Simulation summary

K2MgC2O6 (space group R-3m, rhombohedral), Ga incorporated on the Mg sublattice, 1 of 4 replaced
functional: PBEsol
total spin magnetic moment of the cell: 1 μ_B
largest on-site spin moment: 0.325 μ_B

Sr3SeTe2 (space group Immm, orthorhombic)
functional: GW (G0W0 from PBEsol)
calculated electronic band gap: 2.8 eV

Mg4Pt2Ga3 (space group C2/m, monoclinic), (100) face, film thickness 13.6 Å
functional: LDA
remark: doubtful: it includes the strain energy of another functional's geometry
γ_surf: 1.2 J/m^2

Sc2In2GaN5 (space group R3m, rhombohedral), neutral Sc monovacancy (site 1 of 2), simulation box of 30 atoms
functional: PBEsol
remark: doubtful
total spin magnetic moment of the cell: 0.447 μ_B
largest on-site spin moment: 0.054 μ_B

Sr2ZnSb2 (space group Cmc21, orthorhombic)
functional: PBEsol
E_form: -0.8 eV atom⁻¹

ordered Ta0.25Nb1.75O3 (space group R3, rhombohedral)
functional: PBEsol
remark: doubtful: the gap is so narrow that the bands may be inverted
electron effective mass m*: 2.22 mₑ

LaAu2ZnGa (space group I-4m2, tetragonal), Ag incorporated on the Au sublattice, 1 of 10 replaced
functional: GAM
remark: doubtful: it includes the strain energy of another functional's geometry
substitution energy: 0.6 eV

Ti2Pt3Zn (space group C2/m, monoclinic)
functional: r2SCAN+rVV10
remark: doubtful: it includes the strain energy of another functional's geometry
E_form: -0.9 eV atom⁻¹

LuO2 (space group C2/m)
functional: HSE06
bulk modulus B_0: 169 GPa

Zr4IrGa (space group I422, tetragonal)
functional: WC
density of electronic states g(E) within roughly 0.2 eV on either side of the Fermi level: 0.950 states/eV per atom

Nb3Ni (space group Pm-3n, cubic), Cu incorporated on the Ni sublattice, 1 of 8 replaced
functional: r2SCAN
density of electronic states g(E) within roughly 0.4 eV on either side of the Fermi level: 1.093 states/eV per atom

GaAl2P2Sb (space group I-4m2)
functional: PBEsol
atomic volume: 23 Å³/atom

La2CoCuO6 (space group R-3, rhombohedral)
functional: PBEsol+DMFT
maximum long-time d-shell magnetic moment in the paramagnetic phase: 1.059 μ_B
highest instantaneous on-site magnetic moment of the d electrons: 1.571 μ_B

V2W (space group P-3m1, trigonal), (10-10) face, film thickness 11.0 Å
functional: HSEsol
remark: doubtful: it includes the strain energy of another functional's geometry
γ_surf: 3.3 J/m^2

Cd2Hg2ZnS5 (space group I-4m2, tetragonal)
functional: Stillinger-Weber (force field)
lowest zone-center optical phonon frequency (negative if imaginary): 40.75 cm⁻¹

ordered Hg0.25Mg0.75Te (space group Cm, monoclinic)
functional: r2SCAN
atomic volume: 34 Å³/atom

Hf3S3Se2Te (space group P3m1, trigonal)
functional: HSE06+D3(BJ)
remark: doubtful
density of electronic states g(E) within roughly 0.4 eV on either side of the Fermi level: 0.116 states/eV per atom

CdGaSbSe (space group R3m, rhombohedral), (11-20) face, film thickness 10.8 Å
functional: PBEsol
calculated minimum direct band gap: 1.035 eV

NbNiSn (space group P63/mmc), Zn substituting for Sn, 1 in 12
functional: PBEsol
substitution energy: 0.3 eV

Pt3PdSe8, neutral Pd monovacancy in a sheet, 48 atoms per supercell, pure elements as reference
functional: PET-OMat-S (machine-learned potential)
E_form: 2.9 eV

Au2Ag8In (space group C2/m), (001) surface, 12.5 Å film
functional: SevenNet-0 (machine-learned potential)
γ_surf: 0.9 J/m^2

Sr2O5I (space group C2, monoclinic)
functional: SevenNet-0 (machine-learned potential)
lowest zone-center optical phonon frequency (negative if imaginary): 102.8 cm⁻¹

FeCo4Ni (space group P3m1, trigonal)
functional: PBEsol
bulk modulus B_0: 217 GPa

HfS3 (space group P21/m, monoclinic), Ir incorporated on the Hf sublattice, 25% Ir doping
functional: GW (G0W0 from HSE06)
remark: doubtful
calculated largest E_g near the Fermi energy: 1.260 eV
experiment: undoped HfS3 (ZrSe3 type, P21/m): optical gap 1.95 eV (diffuse reflectance spectroscopy)